DFT results

Formula; Symmetry; Case; Theory; Result
2H-WS₂; -; Li(W), 1 in 8; r²SCAN+D3(BJ); "lattice parameter along the a axis 3.199 Å; unit cell dimension c 12.27 Å; average of the 6 shortest interatomic distances from the doping site 2.452 Å; relative change in mean atomic volume 0.850 %"
ordered In₀.₂₅Ga₀.₇₅P₀.₅Sb₀.₅; P4̄m2, #115; B(Ga) (next to 4 Sb), 1 in 12; DFT (r2SCAN); "lattice parameter along the a axis 4.140 Å; unit cell dimension c 11.69 Å; average of the 4 shortest interatomic distances from the doping site 2.337 Å; relative change in mean atomic volume -2.804 %"
Mg₂Pt₅Sb; Pbam, #55; Pb(Sb), 1 in 4; DFT (r2SCAN); "lattice parameter along the a axis 5.671 Å; lattice parameter b 11.14 Å; unit cell dimension c 4.054 Å; average of the 12 shortest interatomic distances from the doping site 2.890 Å; relative change in mean atomic volume 0.464 %"
ordered Sr₀.₅Ca₀.₅Ag; P4/mmm, #123; -; DFT (r2SCAN); "lattice parameter along the a axis 3.806 Å; unit cell dimension c 7.544 Å"